Computed values

At the HISS + one-dimensional multiphonon theory with HSE06 coupling level, Fe_Ti in rutile (titanium dioxide) (net spin 3 μB at charge +1 and 4 μB at charge 0) (remark: one charge is never the lowest (negative U); the spin is unsure; depends on the cell's size; the host also self-traps holes; other routes probably dominate; such values missed their lab check badly, and real capture can be far faster) shows a hole capture cross section by direct multiphonon emission at 300 K for the defect in charge state 0 of 9.5e-19 cm².
According to r²SCAN, Se_O in monoclinic hafnium oxide (threefold O site, neutral, Se relaxed off the site) has an on-site force constant of Se along the softest direction of 8.5 eV/Å², an on-site force constant of Se along the intermediate principal axis of 12.7 eV/Å² and an on-site force constant of Se along the stiffest direction of 33.1 eV/Å².
At the HSE06-D3(BJ)//r2SCAN+rVV10 level, the reaction CH4(g) + H* → CH3* + H2(g) (exchange with a surface group; the two bonds swap partners) at a surface C atom on hydrogen-terminated 4H-SiC(0001̄) surface (0.98 nm² cell) (remark: its k-points omit Γ, so the gap may be too wide) shows a calculated thin-slab band gap with surface states for the starting surface of 3.81 eV, an E_HOMO (slab, vs. vacuum, before reaction) of -4.56 eV and a vacuum-aligned lowest empty level of the slab before the surface reaction of -0.75 eV.
According to HSE06 on r2SCAN geometries, an O atom (bonded to 1 In and 3 Zn; 3.19 Å from the defect) at an O vacancy holding two H (charge +2; as one H on metal and a hydroxyl; the missing O was bonded to 2 Ga and 1 Zn; nearest metals Ga at 1.8 Å, Ga at 1.9 Å, Zn at 2.6 Å, Zn at 3.2 Å and Ga at 3.4 Å) in amorphous In-Ga-Zn oxide (In:Ga:Zn = 1:3:6) (remark: such values missed their lab check; a learned potential made the glass) has a C_Q(¹⁷O) of -2.57 MHz.
At the r²SCAN level, molybdenum substituting for aluminum at the (211) twin boundary in θ-CuAl₂ (substituting for Al 0.8 Å from the boundary plane, one solute atom per 0.74 nm²) (remark: not checked against measurements) shows an energy of the segregated solute minus that of the solute on a substitutional site in bulk CuAl₂ of -0.44 eV.
At the HISS level, the (Ga_Al–Va_O) defect complex in alpha-alumina in R3̄c (net spin 0 μB at charge 0 and 1 μB at charge -1) (remark: this method missed its lab check) shows a (0/−) level relative to the valence band maximum of 7.90 eV and a (0/−) level's depth below the conduction band minimum of 1.55 eV.
At the G0W0@ωB97X-D3(BJ)//ωB97X-D3(BJ) level, gaseous TiCl3(OSiMe3) (name: trichloro(trimethylsiloxo)titanium) (remark: not checked against measurements) shows a binding energy of the occupied level numbered 7 from the HOMO, degenerate sets counted once of 13.6 eV, a binding energy of the occupied level numbered 8 from the HOMO, degenerate sets counted once of 13.9 eV, a binding energy of the occupied level numbered 9 from the HOMO, degenerate sets counted once of 14.0 eV, a binding energy of the occupied level numbered 10 from the HOMO, degenerate sets counted once of 14.5 eV, a binding energy of the occupied level numbered 11 from the HOMO, degenerate sets counted once of 14.9 eV and a binding energy of the occupied level numbered 12 from the HOMO, degenerate sets counted once of 15.2 eV.
At the r2SCAN+rVV10//rev-vdW-DF2 level, SiH3SiHSiH3 adsorbed on Si-terminated tetragonal MoSi2(112) precovered with 1.8 C6H6 per nm² (1.65 nm² cell) (remark: the same calculation in rev-vdW-DF2 missed its lab check on clean surfaces; the clean surface's cell may differ in width) shows an adsorption energy relative to that on the clean surface (positive = destabilized) of 0.20 eV.
According to a collision-limit estimate on PBE0-D3(BJ), the gas-phase reaction SiH3Ph → SiH3 + Ph (remark: not checked against measurements) has a log10 of an upper bound on the high-pressure rate constant in s⁻¹ at 200 °C of -24.9, a log10 of an upper bound on the high-pressure rate constant in s⁻¹ at 300 °C of -17.4 and a log10 of an upper bound on the high-pressure rate constant in s⁻¹ at 400 °C of -12.1.
According to r2SCAN+rVV10 on rev-vdW-DF2 geometries, an ordered monolayer of the carboxylic acid C12H22O2 (R-COOH → RCOO* + ½ H2, R = undec-10-enyl) on pristine Ir(111) (remark: this kind of calculation missed its lab check) has an optimal packing density among 3.93, 4.49 and 5.24 (lowest energy per molecule) of 4.49 molecules/nm².
According to PBEsol on HSE06 geometries, W_Ge in tetragonal germanium dioxide (charge +1, spin 1/2, about D2h symmetry, nucleus: O with 3 Ge at 1.87 to 1.92 Å, 3.46 Å from the atom with the most spin, mean of 4 alike) has an isotropic hyperfine parameter a for ¹⁷O of -9.10 MHz, an axial component of the ¹⁷O hyperfine tensor, (A∥ − A_iso)/2 of -1.21 MHz, a C_Q(¹⁷O) of 7.90 MHz and a N↑ − N↓ in the atom's Voronoi cell of 0.008 electrons.
According to r2SCAN-D4/SMD//B3LYP-D4, the aqueous cleavage of the Si-N bond of Si(SiH3)3-NHSiH3 (a cluster model of silicon-rich nitride) by water (3 further explicit waters, in pure water, associative path) (remark: this method missed its lab check; in ωB97M-V/SMD it lies below a neighboring minimum, so is no barrier from that side) has a Gibbs free energy of the first transition state (Si-O bond formation and 2 H transfers) relative to the separated reactants at 25 °C of 87.7 kJ mol⁻¹ and a ΔG(separated reactants → TS2) for Si–N bond cleavage with transfer of hydrogen at 25 °C of 83.9 kJ mol⁻¹.